First-principles data

crystal & space group & method & wavelength (dip in reflectance) [nm] & reflectance (dip in reflectance) [%] \\
\hline
Sr$_{2}$TaIr$_{4}$Ge$_{3}$ & P-4m2 & r2SCAN meta-GGA & 520 & 37 \\
LaV$_{2}$Ge$_{2}$ & I4/mmm & r2SCAN meta-GGA & 420 & 40 \\
Ti$_{4}$NbCo$_{3}$ & Pmmm & r2SCAN meta-GGA & 470 & 56 \\
Rb$_{3}$AuPo & P6$_{3}$/m & r²SCAN+rVV10 & 610 & 10 \\
Sr$_{2}$Ag$_{3}$InAl$_{4}$ & P-4m2 & r2SCAN meta-GGA & 430 & 47 \\
Ti$_{2}$Ni$_{2}$Cu$_{2}$InAl & P-4m2 & r2SCAN meta-GGA & 440 & 42 \\
U2Ga3Al & P63/mmc & r2SCAN meta-GGA & 670 & 55 \\
Hf3C2O & C2/m & r2SCAN meta-GGA & 410 & 23 \\
Sc2PBr2 & P-3m1 & r²SCAN+rVV10 & 410 & 16 \\
ordered Hf$_{1.5}$Zr$_{0.5}$Al & Fmm2 & r2SCAN meta-GGA & 650 & 46 \\
B2 HfPt & - & r2SCAN meta-GGA & 420 & 12 \\
Y$_{6}$C$_{2}$Te$_{3}$Se & C2/m & r2SCAN meta-GGA & 430 & 28 \\
Sr$_{2}$NiCu$_{3}$Sb$_{4}$ & P-4m2 & r2SCAN meta-GGA & 620 & 34 \\
Ag$_{3}$BrCl$_{3}$ & P2$_{1}$/m & r²SCAN+rVV10 & 550 & 4 \\
La$_{5}$YN$_{5}$ & C2/m & r2SCAN meta-GGA & 690 & 16 \\
CaLaPdPt & F-43m & r2SCAN meta-GGA & 450 & 40 \\